Calculated properties

## SnPb2Si13 (P-42m)
DFT-r2SCAN results
C44: 62.63 GPa
polycrystalline Poisson's ratio ν (Hill average): 0.228
polycrystalline longitudinal sound velocity: 6.031 km s⁻¹
shear sound speed (polycrystalline): 3.579 km s⁻¹
Debye temperature (elastic): 415.4 K

## GaB₅P₆ (#156)
SevenNet-l3i5 (machine-learned potential) results
C44: 53.66 GPa
polycrystalline Poisson's ratio ν (Hill average): 0.301
estimated Vickers hardness (empirical correlation): 9.243 GPa
polycrystalline longitudinal sound velocity: 8.012 km s⁻¹
shear sound speed (polycrystalline): 4.274 km s⁻¹
Debye temperature (elastic): 607.9 K

## Ti₄NbGa₃ intermetallic (#139)
MACE-MPA-0 (machine-learned potential) results
C44: 89.21 GPa
polycrystalline Poisson's ratio ν (Hill average): 0.363
polycrystalline longitudinal sound velocity: 5.350 km s⁻¹
shear sound speed (polycrystalline): 2.478 km s⁻¹
Debye temperature (elastic): 328.3 K

## Ni₅PbGe (nickel lead germanide) (#123)
MACE-MPA-0 (machine-learned potential) results
C44: 52.15 GPa
polycrystalline Poisson's ratio ν (Hill average): 0.363
polycrystalline longitudinal sound velocity: 4.472 km s⁻¹
shear sound speed (polycrystalline): 2.071 km s⁻¹
Debye temperature (elastic): 289.7 K